{"compound": "clean (110) surface of molybdenum", "system": "one impact of a neutral 25 eV F atom, incident along the normal, on a line that passes 0.87 Å from Mo at the top and 0.84 Å from Mo 2.1 Å below the top, slab at 0 K", "method": "r2SCAN molecular dynamics", "remark": "one trajectory, not a mean", "residual kinetic energy of the retained atoms when the run ends at 326 fs [eV]": 4.53, "final ΔE_pot (t = 326 fs) [eV]": 5.59, "accumulated damping loss E_damp to the surrounding solid at the last time step (t = 326 fs) [eV]": 4.85}
{"compound": "amorphous Si3N4 with 4.3 NH2 and 4.3 NH per nm²", "system": "reaction N-H* + PCl3 → N-PCl2* + HCl, 1.16 nm² cell", "method": "HSE06-D3(BJ)//r2SCAN+rVV10", "remark": "r2SCAN+rVV10 missed its lab check on barriers; its edge-sharing tetrahedra may be unusually reactive; one patch of a glass that a learned potential made; the adsorbed molecule has a nearly broken bond; the slab has a lower form", "activation barrier relative to the adsorbed state [eV]": 0.55}
{"compound": "hydroxylated wurtzite ZnO(0001) with 5.6 bridging OH per nm², after replacing 1.8 OH per nm² by F", "system": "reaction OH(surface) + 1/2 F2(g) → F(surface) + 1/2 O2(g) + 1/2 H2(g), 1.08 nm² slab cell", "method": "r2SCAN+rVV10", "remark": "not checked against measurements; the polar slab has an unscreened field", "mean energy change of the reaction on going from zero to this coverage [eV]": -0.81}
{"compound": "densified amorphous SiO2", "system": "reaction Si-O + HF → Si-F + H-O of one molecule with one Si-O bond, at one 1.63 Å bond picked as typical, with the attacked Si bonded to 4 O, and the leaving O to 2 Si at an angle of 131° to the bond", "method": "transition-state theory on r2SCAN+rVV10", "remark": "not checked against measurements; the glass is a bond-switching model; may be several orders of magnitude too high; the highest of 2 saddles; no tunnelling or back reaction", "log10(k/s⁻¹) at 25 °C, with the molecule already next to the bond": -10.3, "log10(r/s⁻¹) for the per-bond rate r at 25 °C and an equilibrium gas pressure of 1 bar": -11.3}
{"compound": "gaseous BH2(NH2)", "system": "name: aminoborane", "method": "ωB97M-V//ωB97X-D3(BJ)", "weight of N-centered 2p orbitals in the vertical-ionization hole orbital [%]": 83, "weight of B-centered 2p orbitals in the vertical-ionization hole orbital [%]": 14, "rms radius of the hole orbital for vertical ionization [Å]": 1.1}
{"compound": "bare Co(0001)", "system": "reaction [C4H9S]* + Hf(NMe2)4 → NMe2* + [C4H9S]Hf(NMe2)3 (Hf(NMe2)4 = tetrakis(dimethylamido)hafnium) at a full inhibitor layer of butanethiol (bound by BuSH → C4H9S* + ½ H2; 6.1 per nm²), 1.47 nm² cell, gas at 10 Pa", "method": "transition-state theory on r2SCAN+rVV10", "remark": "not checked against measurements; a surface atom is drawn up, over an unknown barrier; an inhibitor lifts off the surface, over an unknown barrier; from a constrained structure, not a true saddle; the final products' energy is unknown; with estimated vibrations", "log10(net TOF / s⁻¹) at 150 °C, without competing reactions": -54.0, "log10(net TOF / s⁻¹) at 250 °C, without competing reactions": -44.7, "log10(net TOF / s⁻¹) at 350 °C, without competing reactions": -38.4}
{"compound": "ring species cyclo[CH(SiCl₃)CHCHCHCH] adsorbed on Si-terminated PtSi(011), axes ordered b < a < c", "method": "detailed balance with unit sticking on RPBE//rev-vdW-DF2", "remark": "the same calculation in rev-vdW-DF2 missed its lab check on binding energies", "common logarithm of the desorption rate coefficient k_des in s⁻¹ at 200 °C": 10.0, "common logarithm of the desorption rate coefficient k_des in s⁻¹ at 300 °C": 11.6, "common logarithm of the desorption rate coefficient k_des in s⁻¹ at 400 °C": 12.6}
{"compound": "InGaZnO₄ in the amorphous state", "system": "Zn atom (neighbours O at 1.92, 1.96 and 2.01 Å; H at 1.74 Å; nearest metal In at 3.09 Å; 1.74 Å from the defect) at an O vacancy holding one H (charge +1; as H on metal; the missing O was bonded to 3 In and 1 Zn; nearest metals Zn at 1.9 Å, In at 2.0 Å, In at 2.4 Å, In at 2.4 Å and Ga at 3.5 Å)", "method": "HSE06 on r2SCAN geometries", "remark": "such values missed their lab check; a learned potential made the glass; the sign means little, as η is near 1", "⁶⁷Zn quadrupolar coupling constant C_Q [MHz]": 21.1, "EFG asymmetry parameter η": 0.90}
{"compound": "the reaction SiH2Cl* → SiH2* + Cl* on Si-terminated hexagonal MoSi2(10-11)", "method": "harmonic transition-state theory on optB88-vdW//rev-vdW-DF2", "remark": "the same calculation in rev-vdW-DF2 missed its lab check on barriers; a pose with a barely broken bond is lower; the path may rise further; only an estimate, as no saddle converged", "log10(k1/s⁻¹), forward step, T = 200 °C": 11.7, "log10(k1/s⁻¹), forward step, T = 300 °C": 11.8, "log10(k1/s⁻¹), forward step, T = 400 °C": 11.8}
{"compound": "helium–nickel neutral-atom pair in isolation", "system": "best candidate found for the electronic ground state", "method": "scalar-relativistic r2SCAN", "highest occupied orbital eigenvalue εH at 1.2 Å [eV]": -3.65, "highest occupied orbital eigenvalue εH at 1.3 Å [eV]": -3.63, "highest occupied orbital eigenvalue εH at 1.4 Å [eV]": -3.62, "highest occupied orbital eigenvalue εH at 1.5 Å [eV]": -4.55, "highest occupied orbital eigenvalue εH at 1.6 Å [eV]": -4.54, "highest occupied orbital eigenvalue εH at 1.8 Å [eV]": -4.46}
{"compound": "gas-phase reaction GeCl4(OH2) → GeCl4 + H2O", "method": "CCSD(T)//PBE0-D3(BJ)", "remark": "not checked against measurements; a ligand is only loosely held", "bond dissociation enthalpy at 298 K [kJ mol⁻¹]": 4.6}
{"compound": "gas-phase dissociative ionization e⁻ + GaMe(NH2)2 → Ga(NH2)2⁺ + CH3 + 2 e⁻", "method": "ωB97M-V//ωB97X-D3(BJ)", "remark": "not checked against measurements", "thermochemical reaction threshold ΔE(0 K) [eV]": 9.95}
{"compound": "TiCl(H₂O)₅³⁺ (aq)", "system": "octahedral coordination, spin singlet", "method": "ωB97M-V/SMD//B3LYP-D4 with no outer waters", "HOMO energy [eV]": -12.361, "E_LUMO (possibly a diffuse state) [eV]": -2.762, "implicit solvation energy [kJ mol⁻¹]": -1995.5, "dipole moment about the center of mass [D]": 14.67}
{"compound": "amorphous In-Ga-Zn oxide (In:Ga:Zn = 3:1:2)", "system": "Zn atom (bonded to 4 O; 3.42 Å from the defect) at an O vacancy (charge +2; the missing O was bonded to 2 In and 1 Ga; nearest metals In at 2.2 Å, In at 2.5 Å, Ga at 3.0 Å, Ga at 3.1 Å and In at 3.3 Å)", "method": "r2SCAN meta-GGA", "remark": "not checked against measurements; a learned potential made the glass; includes a lasting rearrangement of the glass; without the cell's charged background, about 0.2 eV higher per unit of positive charge; with the core hole its sign may differ", "initial-state Zn 1s core-level binding energy shift relative to the Zn average in the defect-free film [eV]": 0.09, "change in the atom's initial-state Zn 1s binding energy on introducing the defect [eV]": 0.24}
{"compound": "In₂O₃ in the amorphous state", "system": "O atom (bonded to 3 In at 2.10 to 2.19 Å), quenched sample no. 2, free of defects", "method": "HSE06 on r2SCAN geometries", "remark": "such values missed their lab check; a learned potential made the glass", "¹⁷O quadrupolar coupling constant C_Q [MHz]": 4.28}
{"compound": "amorphous mixed oxide of indium, gallium and zinc in the atomic proportions 2:3:1", "system": "O atom (bonded to 4 In at 2.10 to 2.31 Å), quenched sample no. 2, free of defects", "method": "LAK on r2SCAN geometries", "remark": "such values missed their lab check; a learned potential made the glass; the sign means little, as η is near 1", "¹⁷O quadrupolar coupling constant C_Q [MHz]": -2.22}
{"compound": "adsorbate-free Ru(0001)", "system": "Cl atom (bonded to 3 Ru of the surface; one of 2 alike) of reacted GaCl3 (split into ClGa (on Ru) and 2 × Cl (on Ru)), adsorbed at a surface density of 0.99 × 10¹⁴ per cm²", "method": "r2SCAN on r2SCAN+rVV10 geometries", "remark": "other products may be lower", "Bader effective charge of chlorine in the ground state [e]": -0.46, "Bader charge on core-ionised Cl, counting the hole's positive charge [e]": -0.02, "adsorbate Bader electron gain in the core-hole state (overstates charge transfer)": 0.61}
{"compound": "amorphous In-Ga-Zn oxide (In:Ga:Zn = 1:2:1)", "system": "O atom (bonded to 1 In and 2 Ga; 3.91 Å from the defect) at interstitial H (charge +1; as a hydroxyl; nearest metals Zn at 2.4 Å, In at 2.6 Å, In at 2.6 Å, Ga at 2.9 Å and Ga at 3.0 Å)", "method": "LAK on r2SCAN geometries", "remark": "such values missed their lab check; a learned potential made the glass", "¹⁷O quadrupolar coupling constant C_Q [MHz]": 4.77}
{"compound": "CO₂(ads) on clean W(110)", "system": "coverage 0.88 per nm², reacted: split into CO (on W) and O (on W), 1 C-O bond opened", "method": "vdW-DF2", "remark": "the same calculation in r2SCAN+rVV10 missed its lab check; other products may be lower", "E_ads for reactive adsorption from the gas phase (negative if exothermic) [eV]": -2.60}
{"compound": "SiCl₂ adsorbed on the Si-terminated Mo₃Si(110) surface", "method": "RPBE//rev-vdW-DF2", "remark": "the same calculation in rev-vdW-DF2 missed its lab check on binding energies", "harmonic Gibbs free energy of adsorption at 10 Pa and 200 °C [eV]": -0.32, "harmonic Gibbs free energy of adsorption at 10 Pa and 300 °C [eV]": -0.06, "harmonic Gibbs free energy of adsorption at 10 Pa and 400 °C [eV]": 0.20}
{"compound": "clean m-HfO₂(1̄11)", "system": "surface Hf atom (bonded to 6 O, and to O of the adsorbate; 0.8 Å below the adsorbate-free surface's top heavy atom; one of 2 alike) beside reacted H2O2 (split into HO2 (on Hf) and H (on O)), adsorbed at a surface density of 0.76 × 10¹⁴ per cm²", "method": "r2SCAN+rVV10", "remark": "other products may be lower", "distance from Hf to its nearest bonded O neighbour [Å]": 1.97, "longest Hf–O bond length [Å]": 2.35, "hafnium–oxygen bond distance to the adsorbate [Å]": 2.34}
{"compound": "the gas-phase dissociative electron attachment e⁻ + SiHBrI2 → SiHBrI + I⁻", "method": "PBE0-D3(BJ)//ωB97X-D3(BJ)", "remark": "not checked against measurements", "thermochemical reaction threshold ΔE(0 K) [eV]": 0.01}
{"compound": "the gas-phase reaction GeMe3(OEt) → GeMe3 + OEt", "method": "r2SCAN-D4//PBE0-D3(BJ)", "remark": "not checked against measurements", "bond dissociation enthalpy at 298 K [kJ mol⁻¹]": 364.3}
{"compound": "N in place of one Si atom 4.4 Å below the Si-terminated C54-TiSi2(111) surface", "system": "axes a < b < c, N relaxes off the site", "method": "RPBE on rescaled rev-vdW-DF2 geometries", "remark": "the same calculation in rev-vdW-DF2 missed its lab check on pure metals; the clean surface is partly reconstructed; metastable, as a structure with a displaced host atom lies lower", "energy change on replacing one silicon atom with nitrogen drawn from gaseous NH₃ less 3/2 H₂, the removed atom going to solid silicon [eV]": 2.86}